1. PdFr2Br6 (Fm-3m, cubic): HISS computed widest gap near the Fermi level 2.159 eV, computed gap between filled and empty levels 2.159 eV
2. PdRb2H2 (100) surface (I4/mmm, tetragonal), 10.6 Å thick: r²SCAN surface energy 0.54 J/m2
3. chromium diarsenide (CrAs2) (Cmc21, orthorhombic), (010)-oriented surface, 17.0 Å thick: LDA (remark: doubtful: it includes the strain energy of another functional's geometry) surface energy 1.25 J/m2
4. SnCu2Au2 (P4/mbm, tetragonal), Sn-site Al (Al_Sn), 1 in every 6 substituted: r2SCAN+SOC (remark: doubtful: it includes the strain energy of another functional's geometry) substitution energy -0.46 eV
5. ZnPt2Rh (100) surface (I4/mmm, tetragonal), 7.7 Å thick: WC (remark: doubtful: it includes the strain energy of another functional's geometry) surface energy 2.25 J/m2
6. BaAs2O6 (C2/c, monoclinic), As-site Sn (Sn_As) (6-fold site), 1 in every 8 substituted: vdW-DF-C09 (remark: doubtful) net spin moment of the cell 0.325 μB, largest spin moment on one atom 0.038 μB
7. CdMgSSe (P3m1, trigonal), S-site As (As_S) (next to 3 Cd and 1 Mg), 1 in every 8 substituted: GGA-PBEsol (remark: doubtful: the moment doesn't fit the electron count, so bands are partly filled on this k-mesh) net spin moment of the cell 0.776 μB, largest spin moment on one atom 0.262 μB
8. AlInMg3O6 (R3m, rhombohedral), neutral vacancy on the Mg sublattice (V_Mg) (site 3 of 3), 33-atom supercell, referenced to the pure elements: TPSS (remark: doubtful: it includes the strain energy of another functional's geometry) formation energy 8.90 eV
9. TiHf6C5N2 (Cm, monoclinic), neutral vacancy on the Hf sublattice (V_Hf) (site 1 of 6), 42-atom supercell, referenced to the pure elements: PET-OMat-S (machine-learned potential) formation energy 7.48 eV
10. IrNi5 (P-62m), neutral Ir vacancy, 36-atom cell, Ir-rich: GGA-PBEsol formation energy 1.79 eV
11. Al2Fe3 (Fdd2, orthorhombic): PBEsol+DMFT largest lasting moment of a d shell in the paramagnet 1.318 μB, largest instantaneous moment of a d shell 2.090 μB, mass enhancement of the quasiparticles 2.925
12. NiCaCN (P4/nmm, tetragonal): MACE-MPA-0 (machine-learned potential) elastic constant C44 77.01 GPa, Poisson's ratio (Hill average) 0.280, longitudinal speed of sound in a polycrystal 6.911 km/s, transverse speed of sound in a polycrystal 3.821 km/s, elastic Debye temperature 562.2 K
13. indium disilicate (In2Si2O7) (Fd-3m, cubic), O-site As (As_O) (4-fold site), 1 in every 28 substituted: r2SCAN+D3(BJ) substitution energy 9.68 eV
14. Ga9ScY2 (P4/mmm, tetragonal), neutral vacancy on the Ga sublattice (V_Ga) (site 1 of 4), 24-atom supercell, referenced to the pure elements: r²SCAN formation energy 0.90 eV
15. Sn15ScRh8 (Imm2, orthorhombic): r²SCAN density of states within about 0.4 eV of the Fermi level 0.367 states/eV per atom
16. Ba2PN3 (P-1, triclinic): r2SCAN+D3(BJ)-ATM+SOC (remark: doubtful: it includes the strain energy of another functional's geometry) formation energy -1.17 eV/atom